Calculations on the Ru monomer on Co(0001) with a quarter of the first-layer atoms replaced by Zr with RPBE (remark: the added element's arrangement is assumed) yield a distance to the nearest Co atom (at its lowest site) of 2.39 Å, a height above the clean surface's outermost atom (at its lowest site) of 1.20 Å, a Bader charge (at its lowest site) of -0.65 e and a magnitude of its Hirshfeld spin moment (at its lowest site) of 1.55 μB.
Calculations on the reaction [C6H17N2Si]* + Ru(PhEt)(Et-chd) → [C6H17N2Si]Ru(PhEt)* + Et-chd (Ru(PhEt)(Et-chd) = (1-ethyl-1,4-cyclohexadiene)(ethylbenzene)ruthenium) at a full inhibitor layer of bis(dimethylamino)dimethylsilane (bound by SiMe2(NMe2)2 → SiC6H17N2* + ½ H2; 1.9 per nm²) on clean (0001) facet of Ru (1.57 nm² supercell, gas pressure 10 Pa) with transition-state theory on optB88-vdW//r²SCAN+rVV10 (remark: not checked against measurements; the separated products may be too high; with estimated vibrations) yield a Arrhenius activation energy of desorption of the gaseous product (250 °C) of 1.01 eV and a log10 of the rate constant of desorption of the gaseous product in s⁻¹ (250 °C) of 3.7.
Calculations on one N2 molecule in amorphous Al2O3 (at one cell's bottleneck, centred 0.73 Å from the nearest atom of the undisturbed glass, closest contact N to O 1.95 Å, at the transition state) with r²SCAN+rVV10 (remark: a learned potential made the glass; bonds of the glass change; for the intact gas, which may also react with the glass; the gas is partly an ion, which semilocal DFT favours; one of the path's saddles is unconfirmed, so the barrier may be too low; a lower path may be missing) yield a Bader charge of the molecule of -0.39 e, a bond length in the molecule of 1.142 Å, a largest displacement of an atom of the glass of 1.48 Å and a strain energy of the glass of 2.84 eV.
With r²SCAN, we obtain for a free-standing 0.62 nm thick (010) film of TiSi2 in Fddd (with a the shortest axis and c the longest, 9 atomic layers, both faces Si-terminated and cut 0.72 Å above the next Ti layer) a density of states at the Fermi level of 0.530 states/(eV atom).
Calculations on the aqueous cleavage of the Si-Cl bond of SiH2(SiH3)-Cl (a cluster model of silicon after a halogen's etch) by acid hydrolysis with H3O⁺ (3 further explicit waters, etchant at 1 mol/L, associative path) with ωB97M-V/SMD//B3LYP-D4 (remark: this method missed its lab check; probably too high, as the hydronium must stay beside the bond) yield a Gibbs energy of the reactant complex relative to the separated reactants (25 °C) of 35.5 kJ/mol, a Gibbs energy of the intermediate relative to the separated reactants (adduct, 25 °C) of 50.8 kJ/mol, a Gibbs energy of the second transition state relative to the separated reactants (Si-Cl breaks and H transfer, 25 °C) of 66.4 kJ/mol and a Gibbs energy of the product complex relative to the separated reactants (25 °C) of 58.7 kJ/mol.
Calculations on a C atom (in C5MoO5; bonded to O and Mo; C-O 1.13 Å, C-Mo 2.08 Å) of reacted Mo(CO)6 (split into C5MoO5 (on Ir and O) and CO (on Ir)) on Ir(111)-(2×2) with 0.25 ML of O in fcc sites (θ = 0.98 nm⁻²) with r²SCAN ΔSCF on r²SCAN+rVV10 geometries (remark: its lab check passed, but had no case like this; other products may be lower) yield a core-level C 1s binding energy (from the Fermi level, calibrated to one measured line) of 285.90 eV.
With rev-vdW-DF2, we obtain for the band of the Si-N stretch of NH2 bonded to Si (mixed with the motion of the slab's own bonds; 3 modes per cell) at the reacting site after the step N-H* + MoF6 → N-MoF5* + HF on β-Si3N4(0001) with NH2 and NH coverages of 6.0 and 6.0 nm⁻² (cell covering 1.5 square nanometres) (remark: such values missed their lab check in r2SCAN+rVV10; the product may have lower forms) a harmonic wavenumber (intensity-weighted mean) of 833 cm-1.
Calculations on a surface O atom (bonded to 2 Ti; 0.9 Å below the surface's top heavy atom; one of 6 alike) of TiO2(001) (anatase, hydroxylated, terminal OH at 4.7 nm⁻²) with r²SCAN on r²SCAN+rVV10 geometries (remark: the real surface's full reconstruction is left out) yield a Bader charge of O (ground state) of -1.07 e, a Bader charge of O (with the core hole, counting its charge) of -0.68 e and a range of the initial-state O 1s shifts over the like atoms (highest less lowest) of 0.28 eV.
Calculations on the gas-phase dissociation P(O)H2 → P(O)H + H with PBE0-D3(BJ)//ωB97X-D3(BJ) (remark: not checked against measurements) yield a bond dissociation energy at 0 K of 2.21 eV.
Calculations on gaseous MnBr(CO)3 (name: bromotricarbonylmanganese) with ωB97M-V//ωB97X-D3(BJ) yield a Mn 3d share of the extra electron's orbital in the relaxed anion of 62 %, a C 2p share of the extra electron's orbital in the relaxed anion of 14 %, a C 2s share of the extra electron's orbital in the relaxed anion of 8 %, a O 2p share of the extra electron's orbital in the relaxed anion of 6 %, a Br 4p share of the extra electron's orbital in the relaxed anion of 5 % and a share of the extra electron's orbital in the relaxed anion that lies outside the free atoms' occupied shells of 4 %.
With PBEsol ΔSCF on r²SCAN+rVV10 geometries, we obtain for an O atom (in Cl3HfOZn; bonded to Zn and Hf) of the adsorbed product of the step Zn-O-H* + HfCl4 → Zn-O-HfCl3* + HCl (earlier: ZnMe2 binds at O-H and loses Me as CH4, then H2O replaces the grafted group's Me with OH, releasing CH4) on hydroxylated α-cristobalite SiO2(101) (single silanols, 4.9 OH/nm²) (θ = 0.61 nm⁻²) (remark: its lab check passed, but had no case like this; the product may have lower forms) a core-level O 1s binding energy (from the vacuum level of the adsorbate-free surface, calibrated to one measured line) of 536.60 eV and a core-level O 1s binding-energy shift (relative to the substrate's own line) of -1.34 eV.
Calculations on an In atom (bonded to 6 O at 2.07 to 2.49 Å) in amorphous InGaZnO4 of low density (5.53 g/cm³) (defect-free, quenched sample 2) with LAK on r²SCAN geometries (remark: such values missed their lab check, which had only other elements; a learned potential made the glass) yield a quadrupole coupling C_Q of ¹¹⁵In of -201 MHz.
Calculations on the reaction O-H* + Ru(tmm)(CO)3 → O-Ru(CO)3(tmm·H)* (Ru(tmm)(CO)3 = tricarbonyl(trimethylenemethane)ruthenium) on amorphous HfO2 with 6.7 OH per nm² (1.19 nm² cell) with HSE06-D3(BJ)//r²SCAN+rVV10 (remark: r2SCAN+rVV10 missed its lab check on barriers; one patch of a glass that a learned potential made) yield an activation barrier (from the adsorbed state) of 1.46 eV and a transition-state energy (relative to the separated reactants) of 0.39 eV.
Calculations on ZrO2 in the tetragonal P42/nmc phase with 6.25% silicon substitution on the cation sublattice (polar-phase (001) in-plane lattice, ε_∥ = -2%, this phase in its lowest-energy epitaxial orientation, single quasirandom Zr30Si2O64 supercell) with r²SCAN+rVV10 yield a volume per cation site of 32.84 Å³ and a mean in-plane stress (positive if tensile) of -6.1 GPa.
With r²SCAN, we obtain for a defect pair of a hydrogen interstitial and the oxygen self-interstitial (H_i–O_i) in hexagonal La2O3 in No. 164 (charge q = +1, host site O (CN 6, d(O–La) = 2.73 Å)) a Bader charge of O (one atom 1.4 Å from the defect's centre) of -0.76 e, a Bader charge of O (one atom 1.8 Å from the defect's centre) of -1.35 e, a Bader charge of La (one atom 2.0 Å from the defect's centre) of 2.07 e, a Bader charge of O (one atom 2.1 Å from the defect's centre) of -1.38 e, a Bader charge of La (one atom 2.3 Å from the defect's centre) of 2.10 e and a Bader charge of O (one atom 2.8 Å from the defect's centre) of -0.77 e.
With a collision-limit estimate on PBE0-D3(BJ), we obtain for the gas-phase reaction Hf(CF3)Cl3 → HfCl3 + CF3 (remark: not checked against measurements) a log10 of an upper bound on the high-pressure rate constant in s⁻¹ (200 °C) of -12.3, a log10 of an upper bound on the high-pressure rate constant in s⁻¹ (300 °C) of -6.9 and a log10 of an upper bound on the high-pressure rate constant in s⁻¹ (400 °C) of -3.1.
With harmonic transition-state theory on RPBE//rev-vdW-DF2, we obtain for SiF3CH3* → SiF2CH3* + F* on the Si-terminated CoSi2(111) surface a log10 of the backward rate constant in s⁻¹ (300 °C, per site at unit coverages) of 1.8 and a log10 of the reaction probability per collision from the gas (300 °C) of -17.0.
Calculations on an O atom (bonded to 3 In and 1 Zn; 3.19 Å from the defect) at an O vacancy holding one H (charge -1; as H on metal; the missing O was bonded to 3 In and 1 Zn; nearest metals In at 1.7 Å, In at 2.1 Å, In at 2.5 Å, In at 2.7 Å and Zn at 3.7 Å) in non-crystalline In–Ga–Zn oxide with [In]:[Ga]:[Zn] = 3:1:2 with r²SCAN (remark: such values missed their lab check; a learned potential made the glass; it may ionize in a larger cell; metals trap two of the electrons, and in HSE06 such forms are almost never as stable as charge +1) yield a quadrupole coupling C_Q of ¹⁷O of 2.27 MHz and a field-gradient asymmetry η of 0.76.
With ωB97M-V/SMD//B3LYP-D4, we obtain for the rupture of the silicon–oxygen bond of Si(OH)3–OB(OH)2, a molecular model of borosilicate glass, through H3O⁺-mediated acid hydrolysis in water (explicit solvation by 3 further H2O, 1 mol dm⁻³ etchant, by an associative mechanism) (remark: this method missed its lab check; probably too high, as the hydronium must stay beside the bond) a Gibbs energy barrier at 25 °C (largest rise from the reactants or any minimum reached first) of 82.6 kJ/mol, a log10 of the Eyring rate per bond in s⁻¹ (25 °C, 1 mol/L of etchant) of -1.7 and a log10 of the second-order Eyring rate constant per bond in L mol⁻¹ s⁻¹ (25 °C, dilute limit) of -1.7.
Calculations on the intermediate in the aqueous cleavage of the Si-O bond of Si(CH3)2F-OSiH3 (a cluster model of a low-k organosilicate) by H3PO4 (3 further explicit waters, etchant at 1 mol/L, associative path; at this point: adduct) with B3LYP-D4/C-PCM yield a Si-O distance (bond to the leaving group) of 1.718 Å.
Calculations on a single gas-phase pair of neutral Zr and Xe atoms (different orbitals for different spins, lowest state found) with scalar-relativistic MP2 (remark: unlike r2SCAN's) yield a net number of unpaired spins (3.25 Å apart) of 2.
Calculations on an isolated pair of neutral Ge and Bi atoms (lowest electronic state found, spin-unrestricted) with scalar-relativistic r²SCAN yield an expectation value of S² (0.35 Å apart) of 0.76, an expectation value of S² (0.4 Å apart) of 3.76, an expectation value of S² (0.45 Å apart) of 3.76, an expectation value of S² (0.5 Å apart) of 3.76, an expectation value of S² (0.6 Å apart) of 3.76 and an expectation value of S² (0.7 Å apart) of 0.80.
With LAK, we obtain for Li2MgPb in No. 225 (r2SCAN-optimized geometry) a ballistic conductance per area (across the (001) plane) of 0.397 ×10¹⁵ S/m², a ballistic conductance per area (across the (110) plane) of 0.424 ×10¹⁵ S/m² and a ballistic conductance per area (across the (111) plane) of 0.432 ×10¹⁵ S/m².
Calculations on polar orthorhombic HfO2 (space group 29) with cation-site Y at 6.25% and compensating O vacancies on 1.56% of the O sublattice ((001)-oriented film at -3% biaxial strain, single Hf30Y2O63 special quasirandom structure) with PBEsol (remark: not checked against measurements) yield a lattice constant a of 5.084 Å, a lattice constant b of 4.882 Å and a lattice constant c of 5.179 Å.
With LDA on r²SCAN+rVV10 geometries, we obtain for a free-standing (001) film of 6 cation layers cut from polar orthorhombic (Pca21) ZrO2 (polar axis c, 1×2 cell, with 2 × (OH⁻ added on the positive face and H⁺ added on the negative face), doped with 1 Al for Zr and 1 interstitial H per 53 Å² cell, dopants in the outermost cation layer at the polarization's negative face) (remark: the same calculation in r2SCAN+rVV10 missed its lab check) a segregation energy from the film's middle (negative if favorable) of -1.337 eV per Al.
Calculations on the reaction AlH3(N(CH3)3)* → AlH3* + N(CH3)3* on Al/Ni-terminated NiAl(110) precovered with 6.4 Cl per nm² (0.94 nm² of surface per periodic cell) with harmonic transition-state theory on r²SCAN+rVV10//rev-vdW-DF2 (remark: the same calculation in rev-vdW-DF2 missed its lab check on clean surfaces' barriers; the search may have missed a lower arrangement of the layer; only an estimate, as no saddle converged; may be too fast, as any rise to the separated fragments isn't counted) yield a log10 of the reaction probability per collision from the gas (300 °C, if the layer doesn't block it) of 0.0.
With r²SCAN-D4/SMD//B3LYP-D4, we obtain for H2O2-mediated oxidation of the Si–Si bond of SiH2(OH)-Si(SiH3)2GeH3 (a molecular model of SiGe) in water (with 3 extra water molecules treated explicitly, 1 mol L⁻¹ etchant, oxidation via a multistep mechanism) (remark: this method missed its lab check) a Gibbs energy of the reactant complex relative to the separated reactants (25 °C) of 16.0 kJ/mol, a Gibbs energy of the first intermediate relative to the separated reactants (adduct, 25 °C) of 61.1 kJ/mol, a Gibbs energy of the second intermediate relative to the separated reactants (adduct, 25 °C) of 46.0 kJ/mol, a Gibbs energy of the third transition state relative to the separated reactants (Si-O forms, Si-Si breaks, O-O breaks and H transfer, 25 °C) of 38.5 kJ/mol and a Gibbs energy of the product complex relative to the separated reactants (25 °C) of -471.7 kJ/mol.
With PBEsol, we obtain for tetragonal ZrO2 (P42/nmc) whose O sites are 3.12% vacant, uncompensated (in its most stable orientation for a coherent match to the (111) plane of the polar polymorph under 0% biaxial strain, Zr32O62 supercell) (remark: the same calculation in r2SCAN+rVV10 missed its lab check) a mean static permittivity (at fixed strain) of 51.4, a static permittivity normal to the film (at fixed strain, with its fourfold axis at about 55° to the film's normal) of 53.6, a lowest principal static permittivity (at fixed strain) of 19.9, a middle principal static permittivity (at fixed strain) of 62.0 and a highest principal static permittivity (at fixed strain) of 72.3.
Calculations on the reaction SiBr2N(CH3)2* → SiBrN(CH3)2* + Br* on Si-terminated tetragonal MoSi2(112) with optB88-vdW//rev-vdW-DF2 (remark: the same calculation in rev-vdW-DF2 missed its lab check) yield an activation barrier from the adsorbed reactant of 0.11 eV.
Calculations on subsurface C_i in RuAl(100) (Al termination) (1.4 carbon atoms per nm², in the most stable of the sites lying 2.15 to 4.3 Å under the surface) with RPBE on rescaled rev-vdW-DF2 geometries (remark: the same calculation in rev-vdW-DF2 missed its lab check on pure metals) yield an absorption energy (C taken from gaseous CH4 minus 2 H2, negative if exothermic) of 2.70 eV and an energy relative to C on the surface of -0.11 eV.
Calculations on the reactant complex (RC) for the ligand-exchange reaction AlH(CH3)2 + BH3 → AlH2(CH3) + BH2CH3 in the gas phase (calculated as a singlet) with PW6B95-D3(BJ)//ωB97X-D3(BJ) (remark: not checked against measurements) yield an enthalpy at 298 K relative to the separated reactants of -182.8 kJ/mol.
Calculations on an O atom (of a hydroxyl; neighbours Zn at 1.97 Å (which has 4 O), In at 2.11 Å (5 O); H at 0.967 Å; 0.97 Å from the defect) at interstitial H (charge +1; as a hydroxyl; nearest metals Zn at 2.5 Å, In at 2.6 Å, Ga at 2.6 Å, In at 3.3 Å and Ga at 3.4 Å) in amorphous In-Ga-Zn oxide (In:Ga:Zn = 4:2:3) with HSE06 on r²SCAN geometries (remark: such values missed their lab check; a learned potential made the glass; includes a lasting rearrangement of the glass) yield a quadrupole coupling C_Q of ¹⁷O of -6.22 MHz and a field-gradient asymmetry η of 0.65.